First-principles data

AuCuSr2 (P21/m), (010) surface, 8.9-Å-thick slab
functional: PET-MAD-S 1.6 (machine-learned potential)
surface energy: 0.68 J m-2

Zr3Ga5 (Cmcm), (110) surface, 11.0 Å film
functional: GGA-PBEsol
surface energy: 1.82 J m-2

Cu2MgMnS4 (I-42m), (100) surface, 8.0-Å-thick slab
functional: GGA-PBEsol
surface energy: 0.87 J m-2

GdAl2Si2 (P-3m1), (11-20) surface, 8.3 Å film
functional: r²SCAN
remark: doubtful: it includes the strain energy of another functional's geometry
surface energy: 1.17 J m-2